First-principles data

According to r2SCAN, F at an interstitial site in amorphous In-Ga-Zn oxide (In:Ga:Zn = 1:1:4 at. ratio) (E<sub>F</sub> at the CBM, referenced to ½F<sub>2</sub>) (remark: a learned potential made the glass; not checked against measurements) has a standard deviation of the formation energy over sites, charge state -1 of 0.22 eV. At the HSE06 level, an O vacancy in amorphous In2O3 (in cells of 150 atoms) (E<sub>F</sub> at the CBM, referenced to ½O<sub>2</sub>) (remark: a learned potential made the glass; not checked against measurements) shows a standard deviation of the formation energy over sites, charge state +2 of 0.44 eV. According to HSE06, one hydrogen atom at an oxygen vacancy site in a-InGaZnO<sub>4</sub> (cooling rate of 270 K/ps) (E<sub>F</sub> at the CBM, chemical potentials referenced to ½O<sub>2</sub> and ½H<sub>2</sub>) (remark: a learned potential made the glass; not checked against measurements; some of its traps are shallow in r2SCAN, and may ionise in a larger cell; at some sites another trap is over 1 eV lower) has a standard deviation of the formation energy over sites, charge state -1 of 0.56 eV. At the HISS level, missing oxygen atom in amorphous In-W oxide with an In-to-W atomic ratio of 14:1 (E<sub>F</sub> at the CBM, referenced to ½O<sub>2</sub>) (remark: a learned potential made the glass; not checked against measurements; single trapped electrons weren't searched, and may be lower in hybrids) shows a standard deviation of the formation energy over sites, charge state +2 of 0.52 eV. At the r2SCAN level, chlorine incorporated in place of oxygen in an amorphous Ga-Zn-O network (Ga-to-Zn ratio of 1 to 5) (E<sub>F</sub> at the CBM, chemical potentials referenced to ½Cl<sub>2</sub> and ½O<sub>2</sub>) (remark: a learned potential made the glass; not checked against measurements) shows a standard deviation of the formation energy over sites, charge state +1 of 0.67 eV. At the DD-PBE0 level, a-Ga<sub>2</sub>O<sub>3</sub> with interstitial Cl (E<sub>F</sub> at the CBM, referenced to ½Cl<sub>2</sub>) (remark: a learned potential made the glass; not checked against measurements) shows a standard deviation of the formation energy over sites, charge state -1 of 0.37 eV.